Simulation summary

[rev-vdW-DF2//r2SCAN+rVV10] SiMe3(OH) adsorbed on Si(100)-(2×1), with one OH and one H on each dimer, and every OH on the same side of the row, molecularly adsorbed at 0.85 per nm² (remark: not checked against measurements): adsorption energy E_ads (negative = exothermic) = -0.82 eV
[ωB97M-V//r2SCAN+rVV10] GaMe3 adsorbed on amorphous SiO2 with 2.1 OSiMe3 and 2.1 OH per nm², molecularly adsorbed at 0.69 per nm² (remark: not checked against measurements; distant slab atoms move, so it may depend on the cell's size; one small patch, and a learned potential made the glass; the surface is metastable, as it has a lower form): adsorption energy E_ads (negative = exothermic) = -0.83 eV